| compound | symmetry | functional | remark | result |
|---|---|---|---|---|
| Ta2Re3W2 | #8 | PET-OMAD-S (machine-learned potential) | - | shear modulus (Hill average) 109.1 GPa; Young's modulus (Hill average) 290.9 GPa; highest zone-centre vibration of the computed cell 200.4 cm⁻¹; energy of mixing from Ta2W5 and Ta2Re5 in the C2/m structure -54.69 meV/atom; Poisson's ratio (Hill average) 0.333; longitudinal speed of sound in a polycrystal 4.733 km/s |
| Sr2CaIn2As4 | #12 | MACE-MPA-0 (machine-learned potential) | - | shear modulus (Hill average) 16.12 GPa; Young's modulus (Hill average) 42.00 GPa; Poisson's ratio (Hill average) 0.303; longitudinal speed of sound in a polycrystal 3.416 km/s; transverse speed of sound in a polycrystal 1.816 km/s; elastic Debye temperature 198.7 K |
| Zn2ZrTi2SnO10 | Cm | rigid-ion Morse (force field) | - | shear modulus (Hill average) 73.56 GPa; Young's modulus (Hill average) 190.9 GPa; highest zone-centre vibration of the computed cell 1074 cm⁻¹; energy of mixing from Zn2ZrTi3O10 and Zn2ZrSn3O10 in the Cm structure 6.077 meV/atom; Poisson's ratio (Hill average) 0.297; longitudinal speed of sound in a polycrystal 7.159 km/s |
| TaW2Al | #71 | r²SCAN | doubtful: this method may have relaxed the cell to another structure than the given one | shear modulus (Hill average) 43.35 GPa; Young's modulus (Hill average) 122.2 GPa |